First-principles data

Crystal; Space group; Case; Functional; Mean distance from H to 2 Hf neighbours (for the defect's H) [Å]; Mean distance from C to 4 Hf neighbours (for the defect's C) [Å]
HfO2; Pca21; C on O's site next to interstitial H, charge -3, at a 4-fold site of O, C1 symmetry; PBEsol at r2SCAN's lattice; 2.013; 2.105